Calculated properties

Calculations on the (102) surface of SbAs3Te6 in P21/m with r2SCAN+rVV10 yield a surface energy γ of 0.28 J/m^2.

Calculations on a (010)-oriented orthorhombic CoAlSi surface in Pnma (no spin) with r²SCAN yield a surface energy γ of 1.77 J/m^2.

With the RPA on a second structure type (on r2SCAN's orbitals), we obtain for cubic Sr2Rh in Fm-3m a RPA relative energy of the rutile structure of 10 meV/atom and an unsigned energy difference vs. the rutile (C4) structure type within the RPA of 10 meV/atom.

With r²SCAN, we obtain for V5B6 in Cmmm a crystallographic density Dx of 5.59 g/cm3, an energy relative to the most stable decomposition products of 0 meV/atom, an atomisation energy per atom of 6.39 eV atom⁻¹ and a N(EF) of 0.34 per eV per atom.